First-principles data

Co2YBSi (#107), with the lattice vectors of ScCo2BSi | hybrid DFT (HSE06) | electronic density of states near the Fermi level (within about 0.2 eV) 0.248 states/eV per atom
ZnAuRhZr (#119) | DFT (r2SCAN) (remark: doubtful: the average over energy may be far from the value at the Fermi level itself, and can even change the other way) | electronic density of states near the Fermi level (within about 0.2 eV) 0.525 states/eV per atom | Fermi-surface average of vF 1.994 10⁵ m/s
Al3Pt2Lu (#191) | DFT-PBEsol | electronic density of states near the Fermi level (within about 0.2 eV) 0.395 states/eV per atom | G_Hill 75.76 GPa | isotropic Young's modulus in the Voigt–Reuss–Hill (VRH) scheme 193.5 GPa | elastic stiffness constant C11 220.7 GPa | elastic stiffness constant C12 89.12 GPa | elastic stiffness constant C13 94.14 GPa
CrC (Fm-3m), -1.6% biaxial strain in the (110) plane | WC | electronic density of states near the Fermi level (within about 0.2 eV) 1.035 states/eV per atom | Fermi-surface average of vF 2.528 10⁵ m/s | spin polarization near the Fermi level 49.92 % | highest spin magnetic moment among all atomic sites 1.270 Bohr magnetons
MnP-type NiSi (Pnma), +2% biaxial strain in the (100) plane | MS-PBEl | electronic density of states near the Fermi level (within about 0.2 eV) 0.248 states/eV per atom | ⟨σ∥⟩ (tension positive) 4.867 GPa
Co2NiGe2 (R3m), +1.6% uniaxial strain along [11-20], other dimensions held | hybrid DFT (HSE06) | electronic density of states near the Fermi level (within about 0.2 eV) 0.347 states/eV per atom | E_strain 3.141 meV atom⁻¹ | uniaxial stress (tension positive) 5.254 GPa
PdFe2Mn (#139) | DFT-PBEsol (remark: not the ground state) | electronic density of states near the Fermi level (within about 0.2 eV) 0.837 states/eV per atom | Fermi-surface average of vF 3.540 10⁵ m/s | spin polarization near the Fermi level -20.07 % | elastic stiffness constant C11 183.4 GPa | elastic stiffness constant C12 199.2 GPa | elastic stiffness constant C13 114.3 GPa
MgZn3S2Se2 (R3m) | DFT (LDA) | electronic density of states near the Fermi level (within about 0.2 eV) 0.144 states/eV per atom
ErPtP (F-43m) | DFT-PBEsol | electronic density of states near the Fermi level (within about 0.2 eV) 2.466 states/eV per atom | Fermi-surface average of vF 0.633 10⁵ m/s | spin polarization near the Fermi level -91.93 % | highest spin magnetic moment among all atomic sites 2.684 Bohr magnetons | elastic stiffness constant C11 150.0 GPa | elastic stiffness constant C12 94.90 GPa
InCo2Sc (#225) | DFT (LDA) | electronic density of states near the Fermi level (within about 0.2 eV) 0.477 states/eV per atom | Fermi-surface average of vF 2.792 10⁵ m/s
AlLaCu (P4/nmm) | r2SCAN+SOC | electronic density of states near the Fermi level (within about 0.2 eV) 0.579 states/eV per atom
BaPdNiSi (R3m) | LDA (VWN) | electronic density of states near the Fermi level (within about 0.2 eV) 0.664 states/eV per atom | Fermi-surface average of vF 4.947 10⁵ m/s